First-principles data

r2SCAN run on ScMn2Co2Ni2Sb3 (space group I-4m2) finished: density ρ = 7.77 g cm⁻³, decomposition energy ΔE_d (compound minus competing phases) = 67 meV atom⁻¹, cohesive energy = 4.10 eV/atom, DOS at the Fermi level = 0.30 per eV per atom
r2SCAN run on FeSiO3 (space group P21/c) finished: density ρ = 4.01 g cm⁻³, decomposition energy ΔE_d (compound minus competing phases) = 71 meV atom⁻¹, cohesive energy = 5.89 eV/atom; vs measured: density = 3.9 g/cm³ (clinoferrosilite)
r2SCAN+rVV10 run on AgBi2Te4 (space group No. 12) finished: density ρ = 7.78 g cm⁻³, cohesive energy = 2.77 eV/atom, DOS at the Fermi level = 0.442 per eV per atom
r2SCAN run on YBiW2O9 (space group No. 15) finished: density ρ = 6.59 g cm⁻³, decomposition energy ΔE_d (compound minus competing phases) = 37 meV atom⁻¹, cohesive energy = 6.16 eV/atom
r2SCAN run on Sn12Ge4Si (space group No. 227) finished: density ρ = 4.76 g cm⁻³, decomposition energy ΔE_d (compound minus competing phases) = 77 meV atom⁻¹, cohesive energy = 3.38 eV/atom
r2SCAN run on SrGeSF (space group R-3m) finished: density ρ = 3.90 g cm⁻³, decomposition energy ΔE_d (compound minus competing phases) = 73 meV atom⁻¹, cohesive energy = 4.61 eV/atom
r2SCAN run on Hf3Al3C5 (space group P63/mmc) finished: density ρ = 8.60 g cm⁻³, decomposition energy ΔE_d (compound minus competing phases) = -4 meV atom⁻¹, cohesive energy = 6.89 eV/atom, DOS at the Fermi level = 0.07 per eV per atom
r2SCAN run on Tl4In2Cr3HfTi2Se16 (space group No. 2) finished: density ρ = 5.93 g cm⁻³, decomposition energy ΔE_d (compound minus competing phases) = 49 meV atom⁻¹, cohesive energy = 3.73 eV/atom, DOS at the Fermi level = 0.30 per eV per atom